Calculated properties

hydrogen abstraction from HCOOH* by acac*, yielding HCOO* and Hacac*, on Rh(100), Hacac: acetylacetone (enol), acac: acetylacetonate by optB88-vdW//rev-vdW-DF2 (remark: the same calculation in rev-vdW-DF2 missed its lab check; a lower minimum lies just before the saddle; the top lies below the separated reactants or products) → activation energy relative to the separately adsorbed reactants -0.14 eV